At the r²SCAN level, SBN50 (space group P2/m) shows a mean atomic volume of 13.6 A^3/atom.

At the r²SCAN level, WNb2Ge2Si4 (space group C2/m) shows a mean atomic volume of 14.8 A^3/atom.

At the GGA-PBEsol level, Na2FeBr4 (space group Cmmm) (spins parallel) shows a mean atomic volume of 27.6 A^3/atom.

According to GGA-PBEsol, Pt6Mn5Ru (space group C2/m) (remark: not the ground state) has a density ρ of 15.16 g/cc, a mean distance to the closest neighbouring atom of 2.645 angstrom, an a-axis length of 9.256 angstrom, a b-axis length of 5.489 angstrom, a unit cell dimension c of 8.052 angstrom and a β (conventional cell) of 124.1 °.

According to r²SCAN, Ca2Au2Cu3 (space group C2/m) (+2.4% uniaxial strain along [001]) has an a-axis length of 10.04 angstrom, a b-axis length of 4.353 angstrom, a unit cell dimension c of 6.570 angstrom, a density ρ of 8.300 g/cc, a mean distance to the closest neighbouring atom of 2.688 angstrom and a shortest center-to-vertex distance in the Cu coordination polyhedron of 2.532 angstrom.

According to GGA-PBEsol, FePt5 (space group Cmmm) (spins alternating (001) planes) has a calculated energy band gap of 0.00 eV.

According to r²SCAN, VPt4Si5 (space group P3m1) has a formation energy from the elements of -0.51 eV atom⁻¹.

At the r²SCAN level, CsK2TlCl4 (space group P2/m) (+1.5% biaxial strain in the (010) plane, other dimensions held) shows a hole eff. mass (directional harmonic avg.) of 1.982 m0, a median optical transition energy E_med of 9.431 eV, a strain energy Es of 1.473 meV/atom and a mean in-plane stress (negative in compression) of 0.596 GPa.